Simulation summary

When tetragonal Nb7Ge (I4/mmm) is calculated with PET-OMat-S (machine-learned potential), the enthalpy of formation is -0.06 eV atom⁻¹. We ran rev-vdW-DF2 on VClBr3 (Pmn21) (at 2 GPa) and found that its near-Fermi-level density of states (DOS, window half-width ≈ 0.2 eV) is 0.876 states/eV per atom, its electron spin polarization in an energy window around E_F is 100 % and its highest spin magnetic moment among all atomic sites is 1.006 μ_B. When MnFe4PdNi2 (Pmmm) is calculated with DFT (PBEsol), the near-Fermi-level density of states (DOS, window half-width ≈ 0.2 eV) is 0.903 states/eV per atom, the electron spin polarization in an energy window around E_F is -45.89 % and the highest spin magnetic moment among all atomic sites is 3.175 μ_B. When Ca2AuCu4As3 (P-4m2) (+2.4% biaxial strain in the (001) plane, other dimensions held) is calculated with DFT (r2SCAN), the average nearest-neighbor distance is 2.602 angstrom, the minimum first-shell coordination distance d_min of Cu is 2.362 angstrom and the longest Cu bond length in the first coordination shell is 2.553 angstrom. When SrMgO4 (C2) (+0.5% biaxial strain in the (100) plane) is calculated with RS-DDH, the computed lowest direct bandgap is 6.542 eV and the median energy of optical transitions is 13.11 eV. When orthorhombic Fe3CuPtNi7 (Pmmm) is calculated with DFT (r2SCAN), the density is 10.14 g/cm³, the average nearest-neighbor distance is 2.480 angstrom, the cell length a is 3.533 angstrom, the lattice parameter b is 3.588 angstrom, the c is 10.81 angstrom and the average of the 12 shortest interatomic distances from the Cu site is 2.594 angstrom. We ran DFT-LDA on monoclinic Ga2Al4P5As (Cm) (+2% isotropic strain within the (001) plane) and found that its harmonic mean of the directional hole effective masses is 0.278 m_0. When orthorhombic AgCu4AuSn2 (Pmm2) is calculated with DFT (PBEsol), the V/N is 15.4 Å3/atom. When cubic PtCo3 (Pm-3m) ((110) in-plane biaxial strain of -2.4%, no out-of-plane cell relaxation) is calculated with DFT (PBEsol), the total magnetic moment per atom is 1.31 Bohr magnetons per atom. We ran DFT (PBEsol) on orthorhombic CoPdNi (Imm2) and found that its near-Fermi-level density of states (DOS, window half-width ≈ 0.2 eV) is 0.937 states/eV per atom, its avg. Fermi velocity v_F is 3.130 10⁵ m/s, its electron spin polarization in an energy window around E_F is -69.58 % and its highest spin magnetic moment among all atomic sites is 1.855 μ_B. When tetragonal Gd2ScO2 (I4/mmm) is calculated with PET-OMat-S (machine-learned potential), the V/N is 24.5 Å3/atom. We ran PET-MAD-S 1.6+D3(BJ) (machine-learned potential) on tetragonal KRb3Li4Te4 (I4mm) (-1.5% isotropic strain within the (001) plane) and found that its V/N is 30.2 Å3/atom.